Simulation summary

Crystal	Symmetry	Case	Theory	Remark	Result
indium mononitride	-	K-for-In substitution (KIn)	DFT-r2SCAN	this charge state isn't settled	net atomic charge of K from Bader analysis, defect charge state +1 0.78 e; net atomic charge of K from Bader analysis, defect charge state 0 0.76 e
diamond cubic Si	Fd-3m	Al on Si's site next to interstitial O, net spin 1 μB at charge 0 and 0 μB at charge -1	DD-r2SCAN	one charge is never the lowest (negative U); from an extrapolated curve; such values missed their lab check	Franck–Condon shift d_FC in charge state 0, from the geometry of charge state -1 0.15 eV; Huang–Rhys factor on the q = 0 potential energy surface, starting from the q = -1 structure 6.6
gas-phase dissociation InCp3 → InCp2 + Cp	-	-	B2GP-PLYP-D3(BJ)//ωB97X-D3(BJ)	not checked against measurements	ΔE_diss(0 K) 2.22 eV
Zr at the [1-100](11-23) STGB in hcp Ru (tilt axis [1-100], boundary plane (11-23))	-	substituting on the most compressed Ru site, one solute atom per 0.83 nm²	DFT-r2SCAN	this method missed its lab check	ΔE_seg (bulk Ru substitutional reference, negative = exothermic segregation) -0.04 eV
In-Ga-O in the amorphous phase (In:Ga at. ratio 2:1)	-	In atom (bonded to 5 O at 2.08 to 2.16 Å), defect-free, quenched sample 7	r2SCAN with semicore states	such values missed their lab check, which had only other elements; a learned potential made the glass	C_Q (e²qQ/h) of ¹¹⁵In 140 MHz
rhombohedral lanthanum aluminium oxide	R-3c, rhombohedral	interstitial Mo atom (Mo_{i})	DD-RSH-CAM	a lower state may be missing; a charge may not be stable; this method missed its lab check	minimum stable charge q_min -2 e
Ga-Zn-O in the amorphous phase (Ga:Zn at. ratio 1:1)	-	O atom (bonded to 1 Ga and 3 Zn; 3.03 Å from the defect) at interstitial H (charge -1; as a hydroxyl; nearest metals Ga at 2.5 Å, Zn at 2.6 Å, Zn at 2.7 Å, Ga at 2.7 Å and Ga at 3.6 Å)	DFT-r2SCAN	such values missed their lab check; a learned potential made the glass; metals trap two of the electrons; includes a lasting rearrangement of the glass	electric quadrupole coupling constant C_Q of the O-17 nucleus 2.41 MHz; electric-field-gradient (EFG) asymmetry η 0.34
In-Zn-O in the amorphous phase (In:Zn at. ratio 2:1)	-	O atom (neighbours In at 2.17 Å (which has 6 O), In at 2.20 Å (3 O), In at 2.23 Å (6 O), In at 2.34 Å (6 O); 3.5 Å from the defect) at an O vacancy (charge 0; the missing O was bonded to 3 In; nearest metals In at 1.7 Å, In at 1.8 Å, In at 2.8 Å, In at 3.3 Å and In at 3.7 Å)	r2SCAN with a full core hole	such values missed their lab check; a learned potential made the glass	O K-edge NEXAFS onset shift referenced to the same atom without the defect -0.47 eV; O K-edge XANES centroid shift (same atom, with defect minus without) -0.22 eV